1. GaN(0001) with F at three quarters of a monolayer relative to the top Ga layer, top Ga atom (originally bonded to 3 N and 3 F) carrying 1 OCH3 (the surface has 1 F fewer), 1.40 nm² cell: r²SCAN+rVV10 (remark: the polar slab has an unscreened field) QTAIM charge of the Ga atom 1.89 e, total Bader charge of the ligands -0.60 e, displacement of the Ga atom away from the surface 0.00 Å, minimum Ga-surface bond length 1.98 Å, number of surface bonds retained by the Ga atom 5
2. GaF3 in the amorphous phase, top Ga atom (originally bonded to 5 F) carrying 3 Me2amd (the surface has 3 F fewer; Me2amd = N,N'-dimethylacetamidinate), 1.39 nm² cell: r²SCAN+rVV10 (remark: a state may be metastable; crowded by its periodic images; one site of one small amorphous model) QTAIM charge of the Ga atom 1.85 e, total Bader charge of the ligands -1.22 e, displacement of the Ga atom away from the surface 1.91 Å, minimum Ga-surface bond length 1.92 Å, number of surface bonds retained by the Ga atom 1